First-principles data

According to strained cells' levels (r2SCAN, without spin-orbit coupling), monoclinic Sr₄Cu₂O₇ [C2/m, No. 12] (temperature: 900, bands: hse06, carriers: electrons, doping: 19) has an electron DP constant of 1.4 eV.
According to DFT (PBEsol), tetragonal Ca₇Sb₃N₂ [I4/mmm, No. 139] (wavelength: 633, thickness: 10) has a CIELAB b* of -9, a chroma in the L*a*b* color space of 9, a flat-surface absorptance averaged over the solar spectrum of 71 %, a daylight transmittance at a film thickness of 10 nm of 63 %, a hyperbolic bandwidth of 0.00 eV and a difference in reflectivity between polarization directions at a wavelength of 633 nm of 2 points.
According to hybrid DFT (HSE06), orthorhombic Ag₂HgSiSe₃S [Pmn2₁, No. 31] has a calculated bandgap of 1.24 eV.
According to r2SCAN+rVV10, cubic HfMo₂ [Fd3̄m, No. 227] has a density ρ of 11.52 g/cm³, an energy above the lowest-energy combination of other phases of -111 meV/atom, an E_coh of 6.39 eV per atom and a N(EF) of 0.47 per eV per atom. Experiment gives HfMo2 (phase not stated) a density of 11.5 g/cm³ (approximate).
According to hybrid DFT (HSE06), orthorhombic ZnInAsSe [Pmn2₁, No. 31] (carriers: holes) has a HSE06 hole effective mass along the lightest direction of 0.14 m₀, a HSE06-calculated hole mass mh along the highest-mass direction of 26.12 m₀, an assured HSE06 hole DOS effective mass of 0.75 m₀, a HSE06 hole complexity factor of 4.1, an assured hole Fermi surface complexity factor (HSE06) of 3.4 and a minimum vertical separation between the two highest valence bands near the VBM (HSE06) of 0.17 eV.
At the Boltzmann equation in r2SCAN level, tetragonal MgZnSi₂As₄ [I4̄, No. 82] shows a r2SCAN BTE coherent share of κ_lat at room temperature of 0.49 %, an anisotropy factor κ_lat(max)/κ_lat(min) at room temperature from the BTE with the r2SCAN meta-GGA of 1.01, a minimum over directions of the lattice thermal conductivity κl at room temperature from r2SCAN Boltzmann transport of 16.32 W m⁻¹ K⁻¹, a mean fractional phonon linewidth at room temperature from r²SCAN Boltzmann transport calculations of 0.62 % and a r²SCAN-calculated mean κph at room temperature of 16.4 W m⁻¹ K⁻¹.
According to Boltzmann equation in the hybrid HSE06+D3, rhombohedral K₄BeP₂ [R3̄m, No. 166] (temperature: 300) has an average lattice thermal conductivity at room temperature from the Boltzmann transport equation (HSE06) of 2.07 W m⁻¹ K⁻¹, a phonon thermal conductivity κph in the direction where it is lowest, from the Boltzmann equation with HSE06 at room temperature of 1.85 W m⁻¹ K⁻¹, a highest-to-lowest directional ratio of lattice thermal conductivity κl at room temperature obtained by solving the BTE with HSE06 of 1.18, an avg. phonon linewidth/frequency (300 K, BTE, HSE06) of 3.59 % and a wave-like tunneling fraction of κL at room temperature from the Boltzmann transport equation with HSE06 of 7.86 %.
At the hybrid DFT (HSE06) level, orthorhombic SrMg₂UN₄ [Fmm2, No. 42] shows a calculated bandgap of 2.52 eV.
According to DFT (r2SCAN), triclinic NaC₁₀NF₁₄ [P1̄, No. 2] has a modulus of rigidity (G) of 4 GPa and an E-modulus of 9 GPa.
At the DFT (r2SCAN) level, orthorhombic chromous orthosilicate (Cr₂SiO₄) [Fddd, No. 70] shows a magnetic moment of 0.00 μB per atom.
At the r2SCAN, quasi-harmonic to first order level, tetragonal Nb₂Rh [P4₂/mnm, No. 136] shows a r²SCAN orientation-averaged coefficient of linear thermal expansion at room temperature of 7.1 ppm/K, a r²SCAN mean coefficient of linear thermal expansion (CLTE) between 300 and 1000 K of 7.4 ppm/K, a mode-averaged Grüneisen parameter at room temperature calculated with the r²SCAN functional of 1.92 and a (∂P/∂T)_V at room temperature (r2SCAN) of 4.66 MPa/K.
According to DFT (r2SCAN), tetragonal Mn₄GaAl₅ [P4/mmm, No. 123] has a max. atomic moment of 3.19 μB, a magnetization of 0.00 T, a modulus of the electron spin polarization P(EF) of 0.00 % and an energy of the lowest non-ferromagnetic order relative to the ferromagnetic state of -29 meV per magnetic atom.
At the hybrid DFT (HSE06) level, RbReO4 [I41/a] shows a mean atomic volume of 19.6 Å^3/atom.
According to r2SCAN, from the Fermi surface, TaMo3 [Immm] has a directionally averaged Drude plasma energy of 7.03 eV.
According to hybrid DFT (HSE06), trigonal KV₂I₆ [P3̄1m, No. 162] has a calculated bandgap of 0.00 eV.
At the hybrid DFT (HSE06) level, trigonal SrZn₂As₂ [P3̄m1, No. 164] shows a HSE06 hole complexity factor of 0.9, a HSE06 hole effective mass along the lightest direction of 0.26 m₀, a HSE06-calculated hole mass mh along the highest-mass direction of 0.59 m₀, a minimum vertical separation between the two highest valence bands near the VBM (HSE06) of 0.08 eV, an assured hole Fermi surface complexity factor (HSE06) of 0.9 and an assured HSE06 hole DOS effective mass of 0.29 m₀.